* PbMgF6 [R-3]: HSE06 hybrid DFT calculated least direct gap 5.59 eV, density 4.77 g/cm³, energy above competing phases -54 meV/atom
* Cs2P4S11 [P1]: HSE06 hybrid DFT calculated least direct gap 3.29 eV